Simulation summary

With DFT (r2SCAN), we obtain for a neutral Sn vacancy in Zr4NiSn (P4/mcc) (24-atom cell) an avg. 1NN radial relaxation around the defect (+ outward, − inward) of -0.014 Å and a largest atomic shift in the host crystal of 0.231 Å.
Calculations on a neutral As antisite on the Te site (AsTe) in tetragonal La2AsTe (P4/mmm) (32-atom host supercell) with DFT (r2SCAN) yield an avg. 1NN radial relaxation around the defect (+ outward, − inward) of -0.121 Å and a largest atomic shift in the host crystal of 0.127 Å.
With DFT (r2SCAN), we obtain for a neutral vacant Pb site (VPb) (4-fold site) in tetragonal PtPb3Bi (P4_2/mnm) (40-atom host supercell) an avg. 1NN radial relaxation around the defect (+ outward, − inward) of 0.082 Å and a largest atomic shift in the host crystal of 0.343 Å.
Calculations on a neutral vacant Mg site (VMg) (next to 1 S and 3 Te) in trigonal ordered Mg0.25Zn0.75S0.5Te0.5 (P3m1) (48-atom host supercell) with DFT (r2SCAN) yield an avg. 1NN radial relaxation around the defect (+ outward, − inward) of -0.252 Å and a largest atomic shift in the host crystal of 0.321 Å.
Calculations on a neutral vacant Sn site (VSn) (site 1 of 3) in trigonal Sn3Ge4C (P3m1) (32-atom host supercell) with DFT (r2SCAN) yield an avg. 1NN radial relaxation around the defect (+ outward, − inward) of -0.340 Å and a largest atomic shift in the host crystal of 0.534 Å.
Calculations on a neutral vacant La site (VLa) in orthorhombic La2Pt3IrSn4 (C222) (30-atom host supercell) with DFT (r2SCAN) yield an avg. 1NN radial relaxation around the defect (+ outward, − inward) of 0.008 Å and a largest atomic shift in the host crystal of 0.169 Å.
With DFT (r2SCAN), we obtain for a neutral Sr vacancy (site 2 of 5) in Sr14CaMg (P4/mmm) (32-atom cell) an avg. 1NN radial relaxation around the defect (+ outward, − inward) of -0.025 Å and a largest atomic shift in the host crystal of 0.048 Å.
With DFT (r2SCAN), we obtain for a neutral Sc antisite on the Zn site (ScZn) in tetragonal ScHfZn2 (P4/mmm) (32-atom host supercell) an avg. 1NN radial relaxation around the defect (+ outward, − inward) of 0.099 Å and a largest atomic shift in the host crystal of 0.143 Å.
With DFT (r2SCAN), we obtain for a neutral P-on-Ir antisite in IrPTe (P213) (24-atom cell) an avg. 1NN radial relaxation around the defect (+ outward, − inward) of 0.081 Å and a largest atomic shift in the host crystal of 0.106 Å.
With r2SCAN+D3(BJ), we obtain for a neutral Pt vacancy in SnPtSSe3 (P3m1) (24-atom cell) an avg. 1NN radial relaxation around the defect (+ outward, − inward) of -0.110 Å and a largest atomic shift in the host crystal of 0.791 Å.
Calculations on a neutral Te-on-Se antisite (site 3 of 3) in Pb6Se5Te (Pmmm) (24-atom cell) with DFT (r2SCAN) yield an avg. 1NN radial relaxation around the defect (+ outward, − inward) of 0.091 Å and a largest atomic shift in the host crystal of 0.104 Å.
Calculations on a neutral Nb vacancy in Ta2NbVN4 (Pmm2) (32-atom cell) with DFT (r2SCAN) yield an avg. 1NN radial relaxation around the defect (+ outward, − inward) of 0.094 Å and a largest atomic shift in the host crystal of 0.162 Å.